Computed values

We ran PBEsol on Li6AsSb (P-6m2, hexagonal) and found that its formation enthalpy is -0.66 eV atom⁻¹.
When ErPdBi (F-43m) is calculated with HSE06, the DOS within ~0.2 eV of EF is 0.017 states/eV per atom and the largest on-site spin moment is 2.986 Bohr magnetons.
We ran MACE-MPA-0 (machine-learned potential) on NpSi2 (C2/c, monoclinic) (+4.5% biaxial strain in the (001) plane, other dimensions held) and found that its elastic strain energy is 46.10 meV atom⁻¹ and its direction-averaged in-plane stress σip (positive for tension) is 8.034 GPa.
When WCoRu3 (Cm, monoclinic) (+1% uniaxial strain along [001]) is calculated with PET-OMAD-S (machine-learned potential), the cell volume per atom is 13.2 Å^3/atom.
We ran SG4 on HfZr2S2Te4 (Cm, monoclinic) (+1.2% biaxial strain in the (001) plane) and found that its DOS within ~0.2 eV of EF is 0.206 states/eV per atom.
We ran PBEsol+U on LaSi2 (I41/amd) (on the lattice of CmSi2) and found that its DOS within ~0.2 eV of EF is 0.526 states/eV per atom.
We ran MEAM (force field) on Fe5Al3 (Cmmm, orthorhombic) (+0.75% uniaxial strain along [001]) and found that its elastic strain energy is 0.374 meV atom⁻¹ and its uniaxial stress (+ tensile, − compressive) is 1.308 GPa.
We ran HSE06 on CuHg2GaSe4 (Ama2, orthorhombic) and found that its calculated energy band gap is 0.37 eV.
When HfZrAg (P4/nmm, tetragonal) is calculated with PBEsol, the formation enthalpy is -0.13 eV atom⁻¹.
When CsTaAs2O8 (C2/m) (-0.5% biaxial strain in the (010) plane) is calculated with r2SCAN (remark: doubtful), the effective mass of electrons is 1.01 m0.
When Co4PtAl3 (P4mm, tetragonal) is calculated with HSE06, the calculated energy band gap is 0.00 eV.
We ran r2SCAN on Tl2RhF6 (Fm-3m, cubic) and found that its a-axis lattice constant is 8.467 angstrom, its crystal density is 6.847 g cm⁻³, its mean nearest-neighbour (NN) spacing is 2.161 angstrom, its shortest Rh nearest-neighbour distance is 1.922 angstrom and its longest Rh bond length in the first coordination shell is 1.922 angstrom.